DFT results

Crystal; System; Theory; Remark; Result
Si(001) 2x1 (rest of the surface covered with H); reaction GeH3SiH3(g) → GeH2SiH3* + H* (dissociative adsorption) at the two atoms of one dimer (bare Si and bare Si), cell area 2.36 nm²; r2SCAN+rVV10; -; "change in the cell's outward dipole (at the transition state, from the surface before the step) 0.37 e Å; Hirshfeld charge of the reacting Ge atom (at the transition state) 0.24 e; Hirshfeld charge of the reacting H atom (at the transition state) -0.06 e; change in the cell's outward dipole (with the products adsorbed, from the surface before the step) 0.08 e Å"
α-cristobalite SiO2(101) with 4.9 NH2 per 100 Å²; etch step (*O)3Si(NH2) + HCl(g) → (*O)2SiCl(NH2) + *OH (HCl breaking the Si-O back bond), cell area 1.63 nm²; r2SCAN+rVV10; the surface is metastable, as it has a lower form; change in the cell's outward dipole (with the products adsorbed, from the surface before the step) -0.39 e Å
pristine β-Si3N4(0001); etch step SOCl2(g) → Cl (on 1 Si) + SOCl (on 1 N and 1 Si) (SOCl2 breaking its S-Cl bond), cell area 1.50 nm²; r2SCAN+rVV10; "a lower product lies off this path; the surface is metastable, as it has a lower form"; change in the cell's outward dipole (with the products adsorbed, from the surface before the step) 0.18 e Å
bare InP(110); "reaction Si2H6(g) → SiH3* + SiH3* (dissociative adsorption; SiH3 goes to the In atom and SiH3 to the P atom) at two bonded surface atoms (bare In and bare P), cell area 1.47 nm²"; r2SCAN+rVV10; -; change in the cell's outward dipole (after the step, with any gaseous product gone, from the surface before the step) 0.00 e Å
bare MgO(100); etch step SOCl2(g) → Cl (on 1 Mg) + SOCl (on 2 Mg and 1 O), with the surface's Mg-O parted (SOCl2 breaking its S-Cl bond), 1.41 nm² cell; r2SCAN+rVV10; -; change in the cell's outward dipole (with the products adsorbed, from the surface before the step) -0.93 e Å
otherwise H-covered Si(001)-2×1, with its top layer of Ge; "reaction SnH2* → Sn* + H2(g) (elimination from an adsorbed fragment; the group's H leaves with one of its own H atoms) bridging the two atoms of one dimer (Ge and Ge), cell area 2.36 nm²"; r2SCAN+rVV10; -; change in the cell's outward dipole (after the step, with any gaseous product gone, from the surface before the step) 0.05 e Å
Ge(100)-2×1 with the dangling bond of every dimer atom saturated by one H; "etch step (*Ge)GeH3 + *Ge-H → *Ge + *Ge + GeH4(g) (GeH4 leaving, with a neighbour's H; once the site has reacted with 2 H2), cell area 1.28 nm²"; r2SCAN+rVV10; may include the relief of strain in an etched pit; change in the cell's outward dipole (after the step, with any gaseous product gone, from the surface before the step) -0.04 e Å
amorphous HfO2 with 6.7 OH per nm²; "reaction O-TiCl3* + H2O → O-TiCl2(OH)* + HCl (co-reactant's ligand exchange; following O-H* + TiCl4 → O-TiCl3* + HCl; the grafted Ti is bonded to one O and one OH of the surface), 1.19 nm² cell"; r2SCAN+rVV10; one patch of a glass that a learned potential made; change in the cell's outward dipole (after the step, with any gaseous product gone, from the surface before the step) 0.10 e Å
unpassivated surface of amorphous Al2O3; etch step CH2F2(g) → CH2F (on 1 Al and 1 O) + F (on 1 Al) (CH2F2 breaking its C-F bond), cell area 1.11 nm²; r2SCAN+rVV10; one patch of a glass that a learned potential made; change in the cell's outward dipole (with the products adsorbed, from the surface before the step) 0.13 e Å
bare hexagonal La2O3(0001); etch step COF2(g) → COF (on 1 La and 1 O) + F (on 3 La), with the surface's La-O formed (COF2 breaking its C-F bond), cell area 1.20 nm²; r2SCAN+rVV10; the saddle covers only a later part of the step; change in the cell's outward dipole (at the transition state, from the surface before the step) -0.67 e Å